{"compound": "WRu2Si", "space_group": "P4/mmm", "system": "(110) surface, 4.0 Å film", "method": "r2SCAN", "mean nearest-neighbour distance [Å]": 2.506, "slab thickness between the outermost nuclei [Å]": 2.197, "smallest interatomic separation [Å]": 2.489}